DFT results

pristine (0001) surface of hexagonal La$_{2}$O$_{3}$, ordered monolayer of the amine C10H6F17N (R-NH2 → RNH2*, R = 1H,1H,2H,2H-perfluorodecyl), 2.99 molecules per nm², 2 per cell by rev-vdW-DF2 (remark: this kind of calculation missed its lab check; such tilts were far too large) → average tail tilt angle from the surface normal 42 deg
(111) face of bare iridium, ordered monolayer of the thiol C6HF5S (R-SH → RS* + ½ H2, R = pentafluorophenyl), 3.93 molecules per nm², 2 per cell by rev-vdW-DF2 (remark: this kind of calculation missed its lab check; such tilts were far too large) → average tail tilt angle from the surface normal 31 deg
bare Cu(111), ordered monolayer of the carboxylic acid C8H8O2 (R-COOH → RCOO* + ½ H2, R = benzyl), 4.55 molecules per nm², 2 per cell by rev-vdW-DF2 (remark: this kind of calculation missed its lab check; such tilts were far too large) → average tail tilt angle from the surface normal 44 deg
bare SnO$_{2}$(110) in the rutile structure, ordered monolayer of the phosphonic acid C6H6F9O3P (R-PO(OH)2 → RPO3H* + H*, R = 1H,1H,2H,2H-perfluorohexyl, H* on a surface anion), 1.86 molecules per nm², 2 per cell by rev-vdW-DF2 (remark: this kind of calculation missed its lab check; sensitive to the slab's thickness; such tilts were far too large; protons moved, so the layer isn't quite the equation's product) → average tail tilt angle from the surface normal 76.5 deg
(110) face of bare tantalum, ordered monolayer of the carboxylic acid C13H10O2 (R-COOH → RCOO* + ½ H2, R = biphenyl-4-yl), 3.72 molecules per nm², 2 per cell by rev-vdW-DF2 (remark: this kind of calculation missed its lab check; such tilts were far too large; a carboxylate has bent over, and binds through its carbon too) → average tail tilt angle from the surface normal 29 deg
bare (110) surface of NiAl, ordered monolayer of the thiol C11H24S (R-SH → RS* + ½ H2, R = undecyl), 3.46 molecules per nm², 2 per cell by rev-vdW-DF2 (remark: this kind of calculation missed its lab check; such tilts were far too large) → average tail tilt angle from the surface normal 52 deg
(111) face of bare rhodium, ordered monolayer of the thiol C6H6S (R-SH → RS* + ½ H2, R = phenyl), 4.6 molecules per nm², 2 per cell by rev-vdW-DF2 (remark: this kind of calculation missed its lab check; such tilts were far too large) → average tail tilt angle from the surface normal 16.5 deg
bare WC(0001), ending in W, ordered monolayer of the phosphonic acid C18H39O3P (R-PO(OH)2 → RPO3H* + ½ H2, R = octadecyl), 3.9 molecules per nm², 2 per cell by rev-vdW-DF2 (remark: this kind of calculation missed its lab check; such tilts were far too large) → average tail tilt angle from the surface normal 47.5 deg
bare (100) surface of TiN, ordered monolayer of the thiol C6H5F9S (R-SH → RS* + ½ H2, R = 1H,1H,2H,2H-perfluorohexyl), 3.2 molecules per nm², 2 per cell by rev-vdW-DF2 (remark: this kind of calculation missed its lab check; such tilts were far too large) → average tail tilt angle from the surface normal 45.5 deg